Computed values

Task: estimate the LDA result for PdMoTa₂ (Fm3̄m, #225) (cell parameters taken from Hf₂MoPd).
Answer: near-Fermi-level density of states (DOS, window half-width ≈ 0.2 eV) 1.058 states/eV per atom and mean Fermi speed 3.551 10⁵ m/s

Task: estimate the HSE06 result for B1 ScS (uniaxially strained by -2.25% along [001]).
Answer: near-Fermi-level density of states (DOS, window half-width ≈ 0.2 eV) 0.402 states/eV per atom, mean Fermi speed 9.377 10⁵ m/s, E(ε) − E(0) 7.341 meV atom⁻¹ and uniaxial stress (+ tensile, − compressive) -6.293 GPa

Task: estimate the LDA result for Cd₃Ni₂ (P3̄m1, #164).
Answer: near-Fermi-level density of states (DOS, window half-width ≈ 0.2 eV) 0.541 states/eV per atom

Q: What does r2SCAN+SOC give for In₃Pd₂Mg (P6/mmm, #191)?
A: The near-Fermi-level density of states (DOS, window half-width ≈ 0.2 eV) is 0.341 states/eV per atom.

Q: What does LDA give for RuVHf₂ (P4/mmm, #123) (remark: not the ground state)?
A: The near-Fermi-level density of states (DOS, window half-width ≈ 0.2 eV) is 1.323 states/eV per atom, the mean Fermi speed is 3.526 10⁵ m/s, the highest spin magnetic moment among all atomic sites is 0.000 Bohr magnetons and the spin polarization ratio near the Fermi energy is -13.35 %.

Q: What does HSE06 give for SiGe₄C (P3m1, #156)?
A: The near-Fermi-level density of states (DOS, window half-width ≈ 0.2 eV) is 0.059 states/eV per atom, the arithmetic mean of the Voigt and Reuss shear moduli is 62.14 GPa, the Hill-averaged Young's modulus is 152.5 GPa, the elastic constant C11 is 169.0 GPa, the elastic constant C12 is 55.61 GPa and the elastic constant C13 is 41.41 GPa.

Q: What does HSE06 give for CdK₂F₆ (Fm3̄m, #225) (remark: doubtful: a missing or small moment may come from starting with too little spin, or none)?
A: The near-Fermi-level density of states (DOS, window half-width ≈ 0.2 eV) is 0.813 states/eV per atom.

Q: What does mBEEF give for rutile RuO₂ ((001) biaxial strain, ε_∥ = -2.25%, ε_⊥ = 0)?
A: The near-Fermi-level density of states (DOS, window half-width ≈ 0.2 eV) is 0.449 states/eV per atom, the E(ε) − E(0) is 20.42 meV atom⁻¹ and the mean in-plane stress σ_∥ (positive = tensile) is -14.46 GPa.

Task: estimate the HSE06 result for W₂AlC₂ (Immm, #71).
Answer: near-Fermi-level density of states (DOS, window half-width ≈ 0.2 eV) 0.238 states/eV per atom

Q: What does LAK give for TaSiC₂ (R3m, #160)?
A: The near-Fermi-level density of states (DOS, window half-width ≈ 0.2 eV) is 0.352 states/eV per atom and the mean Fermi speed is 3.713 10⁵ m/s.

Q: What does HSE06 give for WOBr₃ (C2/m, #12) ([100] axis strained by +2%, remaining dimensions unchanged)?
A: The near-Fermi-level density of states (DOS, window half-width ≈ 0.2 eV) is 0.464 states/eV per atom.

Q: What does LDA give for In3AsS2 (Immm) (on the lattice of Sc3AsS2)?
A: The near-Fermi-level density of states (DOS, window half-width ≈ 0.2 eV) is 0.250 states/eV per atom.